Simulation summary

1. AlN (space group P6_3mc), ordered alloy with Te substituting for 1 of 8 N atoms, wurtzite structure, neutral Al8N7Te cell of symmetry P3m1: DFT (r2SCAN) mean a-axis lattice parameter in terms of the host cell 3.251 Å, average c-axis length normalized to the host unit cell 5.264 Å, atomic magnetic moment of tellurium 0.00 Bohr magnetons